Computed values

r²SCAN predicts that an In atom (bonded to 5 O; 2.57 Å from the defect) at interstitial H (charge +1; as a hydroxyl; nearest metals Ga at 2.4 Å, In at 2.6 Å, Ga at 2.8 Å, Ga at 2.9 Å and Zn at 3.0 Å) in InGaZnO4 in the amorphous phase (remark: not checked against measurements; a learned potential made the glass; includes a lasting rearrangement of the glass; without the cell's charged background, about 0.2 eV higher per unit of positive charge; with the core hole its sign may differ) has an initial-state In 1s core-level binding energy shift relative to the In average in the defect-free film of -0.07 eV and a defect-induced initial-state shift in the In 1s binding energy of the same atom of 0.26 eV.